Simulation summary

According to r2SCAN0, ordered Cd0.5Zn0.5Te0.25Se0.75 in Fmm2, #42 has a computed minimum direct band gap of 2.490 eV.
According to PET-OMat-S (machine-learned potential), Li2SrGa2 intermetallic in I4/mmm, #139 (under biaxial strain of +1% in the (001) plane) has a mean atomic volume of 22.7 A^3/atom.
At the r2SCAN meta-GGA level, CrNbCN in P3m1, #156 ((11-20) in-plane biaxial strain of +3%, no out-of-plane cell relaxation) shows a density of electronic states g(E) within roughly 0.2 eV on either side of the Fermi level of 0.161 states/eV per atom, a strain energy of 41.17 meV per atom and a mean in-plane stress (negative in compression) of 21.53 GPa.
At the DFT (PBEsol) level, ordered ZnS0.5Se0.5 in R-3m, #166 shows a frequency of the lowest Γ-point optical mode (negative values denote imaginary frequencies) of -54.70 cm⁻¹.